Simulation summary

compound, system, theory, remark, "Ea,fwd [eV]", ETS − EFS [eV], energy of the final state relative to the initial state [eV]
normal Si-Si bond near the interface between nitrided SiO2 and Si(001), "1.2 Å into the Si from interface 1, total charge 0, reaction: Si-Si + NH3 → Si-NH2 + H-Si", r²SCAN+rVV10, one path at one site in one model; not checked against measurements, 2.08, 1.40, 0.68